Computed values

compound; space group; functional; bulk modulus [GPa]
Zn2Si2As3Sb; No. 5; SevenNet-0 (machine-learned potential); 62